First-principles data

## Ba2AgO6I (R-3, No. 148), neutral vacant Ag site (Va(Ag)), relative to the pure elements, supercell of 40 atoms
HSE06 hybrid DFT results
remark: doubtful: it includes the strain energy of another functional's geometry
formation energy: 1.32 eV

## KSrRhH6 (F-43m, No. 216), neutral H interstitial (H(i)), relative to the pure elements, supercell of 36 atoms
DFT (PBEsol) results
formation energy: 1.34 eV

## GaAlBN3 (Cc, No. 9), neutral vacant Al site (Va(Al)), relative to the pure elements, supercell of 36 atoms
PET-OMat-S (machine-learned potential) results
formation energy: 7.88 eV

## Ni3Cu3S8 (R-3m), neutral Cu-on-Ni antisite, 28-atom cell, from the pure elements
HSE06 hybrid DFT results
remark: doubtful: it includes the strain energy of another functional's geometry
formation energy: 1.48 eV